According to DFT-r2SCAN, Ni2Cu3Ga in Cmcm has a Vzz(Ga) of 3.02 ×10²¹ V/m², an EFG asymmetry parameter η at the Ga site of 0.65, a magnitude of CQ(Ga) of 12.5 MHz and a highest NQR transition frequency for Ga of 6.67 MHz.